Computed values

DFT (r2SCAN) run on diamond cubic Si in Fd-3m, B on Si's site next to interstitial F, charge 0, C1 but nearly Cs symmetry, local vibrational mode: the highest of 4, mainly a stretch of Si-B finished: share of the mode's kinetic energy (on the defect's B) = 0.79, share of the mode's kinetic energy (on a Si 1.77 Å from the defect's F) = 0.16, angle of the motion from a ⟨111⟩ direction (for the defect's B) = 25 degrees
DFT (r2SCAN) run on beta-silicon nitride in P63/m, #176, C–C complex (C_N–C_Si), charge +1, C1 symmetry, local vibrational mode: the 4th highest of 4, in a phonon gap (remark: the structure may be metastable in r2SCAN; may lie within the host's longitudinal optical band) finished: share of the mode's kinetic energy (on the defect's C nearest to N) = 0.39, share of the mode's kinetic energy (on an N 1.54 Å from the defect's C, the higher in share of 2 such) = 0.09, share of the mode's kinetic energy (on an N 1.54 Å from the defect's C, the lower in share of 2 such) = 0.08, share of the mode's kinetic energy (on an N 1.84 Å from the defect's C) = 0.06, share of the mode's kinetic energy (on an N 1.49 Å from the defect's C) = 0.05, share of the mode's kinetic energy (on the defect's C nearest to C) = 0.03
DFT (r2SCAN) run on aluminum nitride, O in an interstitial position (O_i), charge 0, Cs symmetry, local vibrational mode: the only one finished: share of the mode's kinetic energy (on the defect's O) = 0.60, share of the mode's kinetic energy (on an N 1.47 Å from the defect's O) = 0.32, share of the mode's kinetic energy (on an Al 1.74 Å from the defect's O) = 0.04, angle of the motion from the c axis (for the defect's O) = 7 degrees
DFT (r2SCAN) run on 4H-silicon carbide, vacancy–H complex (V_Si–H_i), 4H polytype, charge -1, C3v symmetry, local vibrational mode: the highest of 3, mainly a stretch of C-H (remark: the ground state's spin is unsure) finished: share of the mode's kinetic energy (on the defect's H) = 0.93, share of the mode's kinetic energy (on a C 1.10 Å from the defect's H) = 0.07, angle of the motion from the c axis (for the defect's H) = 0 degrees
DFT (r2SCAN) run on monoclinic ZrO2 in P21/c, Ta on Zr's site next to interstitial H, charge 0, C1 symmetry, local vibrational mode: the 2nd highest of 3 finished: share of the mode's kinetic energy (on the defect's H) = 0.95, share of the mode's kinetic energy (on an O 2.14 Å from the defect's H) = 0.03
DFT (r2SCAN) run on 2H-molybdenum disulphide in P63/mmc, #194, H in an interstitial position (H_i), 2H polytype, at the measured lattice, charge 0, Cs symmetry, local vibrational mode: the 2nd highest of 3, a bend or wag of H across its bond to S finished: share of the mode's kinetic energy (on the defect's H) = 0.94, share of the mode's kinetic energy (on an S 1.40 Å from the defect's H) = 0.05, angle of the motion from the c axis (for the defect's H) = 44 degrees
DFT (r2SCAN) run on sapphire (aluminum oxide), F–H complex (F_O–H_i), charge 0, C1 symmetry, local vibrational mode: the 3rd highest of 3 finished: share of the mode's kinetic energy (on the defect's H) = 0.83, share of the mode's kinetic energy (on a nearby O) = 0.07, angle of the motion from the c axis (for the defect's H) = 53 degrees
DFT (r2SCAN) run on monoclinic gallium(III) oxide, H–O complex (H_i–O_i), charge +1, at a 3-fold site of O, C1 symmetry, local vibrational mode: the 3rd highest of 4, mainly a stretch of O-O finished: share of the mode's kinetic energy (on the defect's O) = 0.52, share of the mode's kinetic energy (on an O 1.43 Å from the defect's O) = 0.45, share of the mode's kinetic energy (on the defect's H) = 0.03
DFT (r2SCAN) run on bixbyite indium(III) oxide in Ia-3, #206, N–vacancy complex (N_O–V_In), charge +4, C1 symmetry, local vibrational mode: the 4th highest of 6 found about its light atoms (remark: further local modes may be missing) finished: share of the mode's kinetic energy (on the defect's N) = 0.74, share of the mode's kinetic energy (on an O 1.23 Å from the defect's N) = 0.09, share of the mode's kinetic energy (on an O 1.30 Å from the defect's N) = 0.09, share of the mode's kinetic energy (on an O 1.24 Å from the defect's N) = 0.08, angle of the motion from a ⟨100⟩ direction (for the defect's N) = 22 degrees
DFT (r2SCAN) run on α-quartz silicon dioxide in P3221, #154, C–H complex (C_Si–H_i), charge -1, C1 symmetry, local vibrational mode: the 3rd highest of 6, a bend or wag of H across its bond to C finished: share of the mode's kinetic energy (on the defect's H) = 0.88, share of the mode's kinetic energy (on the defect's C) = 0.06, share of the mode's kinetic energy (on an O 1.40 Å from the defect's C) = 0.05, angle of the motion from the c axis (for the defect's H) = 88 degrees
DFT (r2SCAN) run on InGaZnO4 in P2/m, N on O's site next to a vacancy of O, Ga and Zn ordered in rows, charge +1, Cs symmetry, local vibrational mode: the only one finished: share of the mode's kinetic energy (on the defect's N) = 0.86, share of the mode's kinetic energy (on a Ga 1.85 Å from the defect's N) = 0.04
DFT (r2SCAN) run on gallium(III) nitride, B–H complex (B_Ga–H_i), charge +1, Cs symmetry, local vibrational mode: the 3rd highest of 13 finished: share of the mode's kinetic energy (on the defect's B) = 0.61, share of the mode's kinetic energy (on an N 1.52 Å from the defect's B, the highest in share of 3 such) = 0.11, share of the mode's kinetic energy (on the defect's H) = 0.10, share of the mode's kinetic energy (on an N 1.52 Å from the defect's B, the 2nd highest in share of 3 such) = 0.07, share of the mode's kinetic energy (on an N 1.52 Å from the defect's B, the 3rd highest in share of 3 such) = 0.05, angle of the motion from the c axis (for the defect's B) = 20 degrees
DFT (r2SCAN) run on HfZrO4 in Pc, Ti on Hf's site next to interstitial H, polar orthorhombic phase, Hf and Zr in alternate (001) planes, charge +1, C1 symmetry, local vibrational mode: the 2nd highest of 2, a bend or wag of H across its bond to O finished: share of the mode's kinetic energy (on the defect's H) = 0.91, share of the mode's kinetic energy (on an O 0.97 Å from the defect's H) = 0.04
DFT (r2SCAN) run on monoclinic hafnia, Si–N complex (Si_Hf–N_i), charge +3, C1 symmetry, local vibrational mode: the 2nd highest of 4 finished: share of the mode's kinetic energy (on the defect's N) = 0.59, share of the mode's kinetic energy (on an O 1.36 Å from the defect's N) = 0.21, share of the mode's kinetic energy (on an O 1.44 Å from the defect's N) = 0.06, share of the mode's kinetic energy (on an O 1.38 Å from the defect's N) = 0.02
DFT (r2SCAN) run on zinc-blende GaAs in F-43m, S on As's site next to Si on As's site, charge 0, Cs symmetry, local vibrational mode: the highest of 3 finished: share of the mode's kinetic energy (on the defect's Si) = 0.79, share of the mode's kinetic energy (on a Ga 2.37 Å from the defect's Si, the higher in share of 2 such) = 0.10, share of the mode's kinetic energy (on a Ga 2.37 Å from the defect's Si, the lower in share of 2 such) = 0.10, angle of the motion from a ⟨110⟩ direction (for the defect's Si) = 1 degrees